Simulation summary

## SrSnAs2 (space group C2/c)
r²SCANh results
computed direct band gap: 1.43 eV
ρ: 4.98 g/cm3
signed distance to the hull of all other phases (positive above): 42 meV per atom

## Si3O3N2 (space group Cc), (310) surface
r²SCAN results
remark: may be polar
surface energy per unit area: 2.3 J/m²